Computed values

compound  case  functional  remark  nuclear quadrupole coupling constant C_Q of ²H [MHz]  electric field gradient asymmetry parameter
low-density a-InGaZnO$_{4}$ (ρ = 4.75 g/cm³)  H atom (of a hydroxyl; nearest O at 0.971 and 2.50 Å; its O has Zn at 2.00 Å (which has 4 O), In at 2.33 Å (5 O), In at 2.48 Å (4 O)) at interstitial H (charge -1; as a hydroxyl; nearest metals Zn at 2.5 Å, In at 2.8 Å, Ga at 2.9 Å, In at 2.9 Å and Ga at 3.5 Å)  LAK on r2SCAN geometries  such values missed their lab check, which had only other elements; a learned potential made the glass; it may ionize in a larger cell; metals trap two of the electrons, and in HSE06 such forms are almost never as stable as charge +1; includes a lasting rearrangement of the glass  0.291  0.03